Simulation summary

Calculations on tetragonal BaMnGe (barium manganese germanide) (P4/nmm) (-1% biaxial strain in the (100) plane) with TM yield a net magnetic moment of 1.23 μB per atom. Calculations on trigonal Ba₂PI (P3̄m1) with r2SCAN meta-GGA yield a volume of 40.5 Å³ per atom.